Calculated properties

gas-phase reaction ZrI3 → ZrI2 + I by PBE0-D3(BJ) -> initial-state Zr-I bond length for the ligand that is lost 2.686 Å, total Wiberg-Mayer bond order to the dissociating ligand 1.13, relaxed force constant (1/compliance constant) of the scissile bond 163 N/m, sum of Bader atomic charges over the leaving ligand in the reactant -0.55 e, De (frozen fragment geometries) 396 kJ mol⁻¹
alpha-As2Te3 [C2/m], W on As's site, on the 4i site with 6 Te neighbours at a mean 2.87 Å by HSE06 (remark: this charge state isn't settled) -> W–As nearest-neighbour bond length for charge -1 2.61 Å, off-center distance of the W dopant, charge state -1 0.60 Å
amorphous Si₃N₄ surface with 4.3 NH₂ nm⁻² and 4.3 NH nm⁻², reaction N-H* + HfCp(OMe)3 → N-Hf(OMe)3* + CpH (HfCp(OMe)3 = (cyclopentadienyl)trimethoxohafnium), 1.16 nm² slab cell, gas phase at 10 Pa by transition-state theory on r2SCAN+rVV10 (remark: this method missed its lab check on sticking probabilities; its edge-sharing tetrahedra may be unusually reactive; one patch of a glass that a learned potential made; the slab has a lower form; with estimated vibrations) -> base-10 logarithm of the per-site net rate in s⁻¹ at 150 °C, assuming no competing reactions -5.4, base-10 logarithm of the per-site net rate in s⁻¹ at 250 °C, assuming no competing reactions -5.4, base-10 logarithm of the per-site net rate in s⁻¹ at 350 °C, assuming no competing reactions -5.4, base-10 logarithm of the per-site net rate in s⁻¹ at 450 °C, assuming no competing reactions -5.4
indium-doped ZrO₂, monoclinic P21/c polymorph, 6.25% cation-site substitution, 1.56% of O sites vacant as compensation, no applied stress, one SQS realization with cell contents Zr₃₀In₂O₆₃ by HSE06 on r2SCAN+rVV10 geometries (remark: not checked against measurements) -> energy relative to the polar orthorhombic Pca2_1 phase -60.2 meV per formula unit
amorphous In-Zn oxide (In:Zn = 1:5), O atom (of a hydroxyl; neighbours Zn at 1.96 Å (which has 4 O), Zn at 1.97 Å (4 O); H at 0.967 Å; 0.97 Å from the defect) at interstitial H (charge -1; as a hydroxyl; nearest metals Zn at 2.4 Å, Zn at 2.4 Å, Zn at 2.6 Å, Zn at 2.8 Å and Zn at 2.9 Å) by r2SCAN ΔSCF (remark: a learned potential made the glass; it may ionize in a larger cell; metals trap two of the electrons, and in HSE06 such forms are almost never as stable as charge +1; includes a lasting rearrangement of the glass; without the cell's charged background, about 0.2 eV higher per unit of positive charge) -> O 1s binding energy relative to the average for oxygen in the defect-free film 1.33 eV
gas-phase reaction W(iBu)F5 → WF5 + iBu by ωB97M-V//PBE0-D3(BJ) -> BDE at 298 K 183.6 kJ mol⁻¹, Gibbs energy change on reaction at 298 K and 1 bar 120 kJ mol⁻¹, Gibbs energy change on reaction at 500 K and 1 bar 76 kJ mol⁻¹, Gibbs energy change on reaction at 700 K and 1 bar 33 kJ mol⁻¹
amorphous InGaZnO₄ generated with a cooling rate of 3 K/ps, O atom (bonded to 2 In and 1 Ga; 1.84 Å from the defect) at an O vacancy holding two H (charge +2; as one H on metal and a hydroxyl; the missing O was bonded to 3 Ga; nearest metals Ga at 1.6 Å, Ga at 2.1 Å, Ga at 2.7 Å, Ga at 2.9 Å and In at 3.4 Å) by LAK on r2SCAN geometries (remark: such values missed their lab check; a learned potential made the glass; includes a lasting rearrangement of the glass) -> ¹⁷O NMR quadrupolar coupling parameter C_Q -4.93 MHz
sinoite (disilicon dinitride oxide), substitutional Mo on the Si site by r2SCAN (remark: this charge state isn't settled) -> Q_Bader(Mo), q = -1 1.71 e
positively charged hydrogen interstitial bound to O at the 180° domain wall on the (21-30) plane of wurtzite ZnO, IDB*-type boundary kinked every 2½ cells, advancing by displacement of its kinks, defect in the +1 charge state, 89 Å² of wall per defect by r2SCAN+rVV10 (remark: not checked against measurements) -> intrinsic domain-wall motion barrier (no defect) for the same wall area 0.491 eV
slab model of the antipolar orthorhombic Pbca HfO₂ (001) surface (free-standing, 4 cation layers), indices defined for lattice constants 10.0, 5.2, 5.0 Å, nothing adsorbed by r2SCAN+rVV10 (remark: this method missed its lab check) -> cation interlayer relaxation Δd_1,2 vs. bulk (counted from the surface inward, top and bottom averaged) -9.8 %, cation interlayer relaxation Δd_2,3 vs. bulk (counted from the surface inward, top and bottom averaged) 3.4 %
4H-silicon carbide, substitutional Ga on the C site, 4H structure, defect on C_h with net charge +2 and 3 unpaired electrons, carrier scattering not included, 1e20 defects per cm³ by r2SCAN + T-matrix and Boltzmann transport (remark: this method missed its lab check on dopants that give free carriers; leaves out scattering by the defect's spin or reorientation) -> mean rate of pure mass-difference scattering of phonons by defects at 2 THz 0.34 ns⁻¹, mean rate of pure mass-difference scattering of phonons by defects at 3 THz 2.1 ns⁻¹, mean rate of pure mass-difference scattering of phonons by defects at 4 THz 9.7 ns⁻¹, mean rate of pure mass-difference scattering of phonons by defects at 6 THz 150 ns⁻¹, mean rate of pure mass-difference scattering of phonons by defects at 8 THz 120 ns⁻¹, mean rate of pure mass-difference scattering of phonons by defects at 12 THz 60 ns⁻¹
reaction Sc(Me-amd)* → Sc* + Me-amd* on Sc/Si-terminated ScSi(010) (axes c < a < b), Me-amd: N,N'-dimethylacetamidinate by r2SCAN+rVV10//rev-vdW-DF2 (remark: the same calculation in rev-vdW-DF2 missed its lab check; the program warned about an electronic state) -> activation energy (Ea) relative to the adsorbed reactant state 1.52 eV
SiCl₃CH₃* → SiCl₂CH₃* + Cl* on the Si-terminated tetragonal WSi₂(112) surface by harmonic transition-state theory on RPBE//rev-vdW-DF2 -> log10 of the site-normalized backward rate constant in s⁻¹ at unit coverages, 300 °C -6.6, log10 of the reactive sticking coefficient at 300 °C -14.1
amorphous In-Ga-Zn-O (In:Ga:Zn = 4:1:1), O atom (bonded to 4 In at 2.16 to 2.45 Å), defect-free, melt-quenched sample 3 by HSE06 on r2SCAN geometries (remark: such values missed their lab check; a learned potential made the glass) -> ¹⁷O NMR quadrupolar coupling parameter C_Q 1.49 MHz
c-C(CCH)CCHCHCH/Ir(211) by rev-vdW-DF2 -> minimum adsorbate–surface C–Ir distance 1.99 Å, maximum C–C bond distance in the adsorbate 1.49 Å
acetic acid adsorbed on GaN(0001), with NH2 on three in four of the top Ga atoms and NH3 on the rest, coverage 0.95 per nm², intact by r2SCAN+rVV10 (remark: not checked against measurements; the slab has an unscreened polarization field; at best metastable, as a reacted form is lower in r2SCAN+rVV10) -> electronic adsorption energy ΔE_ads, exothermic negative -0.65 eV
gas-phase dissociation ZrF2(NMe2) → ZrF2 + NMe2 by B2GP-PLYP-D3(BJ)//ωB97X-D3(BJ) (remark: not checked against measurements; a ground state's spin is unsure) -> energy required to break the bond at T = 0 K 4.25 eV
interstitial H in amorphous In-Ga oxide (In:Ga = 1:2), Fermi level at the conduction band minimum, against ½H2 by r2SCAN (remark: a learned potential made the glass; not checked against measurements) -> formation energy spread (1σ) over sites at charge +1 0.26 eV, standard deviation of the formation energy over sites in charge state -1 (only hydride configurations counted for charge -1) 0.30 eV
a-SiO₂ slab with 4.1 surface OH per nm², bis(ethylbenzene)molybdenum adsorbed on a full inhibitor layer of (dimethylamino)trimethylsilane (bound by SiMe3(NMe2) + H* → SiC3H9* + C2H7N; 2.8 per nm²), less one molecule per cell,, slab cell with a surface area of 1.45 nm² by transition-state theory on HSE06-D3(BJ)//r2SCAN+rVV10 (remark: not checked against measurements; one patch of a glass that a learned potential made; the slab has a lower form; with estimated vibrations) -> Arrhenius activation energy of molecular desorption at 250 °C 0.83 eV, log10 of the rate coefficient for molecular desorption in s⁻¹ at 150 °C 8.6, log10 of the rate coefficient for molecular desorption in s⁻¹ at 250 °C 10.5, log10 of the rate coefficient for molecular desorption in s⁻¹ at 350 °C 11.7
the reaction CH3N(C)CH2C* → CH3NC* + CH2C* on Al/Co-terminated CoAl(110) by r2SCAN+rVV10//rev-vdW-DF2 (remark: not checked against measurements; the energy of spin polarization is rev-vdW-DF2's; the slab's lower magnetic state isn't used) -> reaction energy E_rxn, non-interacting separate adsorbates -0.31 eV
polar orthorhombic (Pca21) Hf₀.₅Zr₀.₅O₂ with Al on 6.25% of the cation sites and Ta on 6.25% of the cation sites, stress-free, single Hf₁₄Zr₁₄Al₂Ta₂O₆₄ special quasirandom structure, collective polarization reversal through the nonpolar tetragonal intermediate by r2SCAN+rVV10 (remark: the tetragonal structure is distorted) -> VTS per cation 33.48 Å^3, calculated E_gap (at the transition state) 4.3 eV
Ti (titanium) [P6₃/mmc], neutral single vacancy by r2SCAN (remark: not checked against measurements) -> formation enthalpy 2.3 eV [experiment: Ti (β (bcc), Im-3m): vacancy formation energy 1.55 eV]
Hf [P63/mmc], Ti on Hf's site at the I2 stacking fault on (0001) by r2SCAN -> shortest interatomic distance from Ti at the site adjacent to the fault plane (closest site) 3.113 Å, distance between Ti and its closest neighboring atom, far from the fault 3.086 Å, relaxation volume at a bulk-like site far from the fault plane -4.7 Å^3
isolated Mn⁰–Ga⁰ atom pair, unrestricted formalism, lowest electronic state obtained by scalar-relativistic r2SCAN -> total spin squared ⟨S²⟩ at an interatomic distance of 0.25 Å 0.00, total spin squared ⟨S²⟩ at an interatomic distance of 0.3 Å 0.00, total spin squared ⟨S²⟩ at an interatomic distance of 0.35 Å 0.00, total spin squared ⟨S²⟩ at an interatomic distance of 0.4 Å 0.00, total spin squared ⟨S²⟩ at an interatomic distance of 0.45 Å 0.00, total spin squared ⟨S²⟩ at an interatomic distance of 0.5 Å 0.00